Simulation summary

elementary step AlHCl2* + * → AlCl2* + H* on Ir(111) | rev-vdW-DF2 (remark: this method missed its lab check; a bond is so stretched that an adsorbate may be little more than its pieces) | activation barrier relative to the adsorbed reactant: 0.17 eV
the reaction SiH2N(CH3)2* → SiHN(CH3)2* + H* on Si-terminated tetragonal WSi2(112) | RPBE//rev-vdW-DF2 | activation barrier relative to the adsorbed reactant: 0.53 eV